Calculated properties

We ran r2SCAN on AuTa3C2 [No. 164] and found that its density is 15.53 g/cm³, its energy above competing phases is 9 meV/atom, its cohesive energy is 7.67 eV/atom and its states at Fermi level is 0.26 per eV per atom.